First-principles data

formula  space group  functional  result
MnSn3  P-1  DFT-r2SCAN  E_form 0.10 eV/atom
Sc₃NiIr₂Al₃  No. 189  DFT-r2SCAN  position of the reflectivity dip 580 nm; reflectance at the dip minimum 51 %
SrPd₅Sn₂  No. 71  DFT-r2SCAN  maximum ρλ over the transport axes 25.3 ×10⁻¹⁶ Ω m²
TaAuAl  No. 107  DFT-r2SCAN  unscreened free-electron (Drude) plasma energy 4.30 eV; minimum principal-axis bare plasma energy ħω_p,min 3.17 eV; first (lowest) plasmon energy 17.36 eV; solar absorptance of an opaque sample 44 %; visible light transmission (VLT) through a 10 nm film 20 %; spectral width of the indefinite-permittivity range 0.00 eV
Na₄CuPu₃S₈  No. 166  DFT-r2SCAN  electric field gradient Vzz at Cu 0.48 ×10²¹ V/m²; Cu quadrupolar asymmetry parameter ηQ 0.00; Cu quadrupolar coupling magnitude 2.57 MHz; highest zero-field quadrupole resonance frequency of the Cu nuclei 1.29 MHz
Cu₂As₂O₇  No. 12  r²SCAN+U  ⟨μ_spin(Cu)⟩ including induced moments 1 μ_B
Ca₂NiPt₃As₄  No. 115  DFT-r2SCAN  free-carrier plasma frequency 3.93 eV; Fermi-surface rms average of vF 4.64 ×10⁵ m/s; ρλ 17.0 ×10⁻¹⁶ Ω m²; ħω_p,min 3.28 eV; max. plasma freq. 4.22 eV; resistivity scaling figure of merit ρλ for the best axis 14.4 ×10⁻¹⁶ Ω m²
Nd2NiO4  I4/mmm  DFT-r2SCAN  ⟨μ_spin(Ni)⟩ including induced moments 1.8 μ_B